DFT results

B$_{16}$Rh$_{9}$Sc$_{5}$Y$_{4}$Zr$_{2}$ [No. 191] was studied in r²SCAN, where its volume equals 12.7 Å³/atom.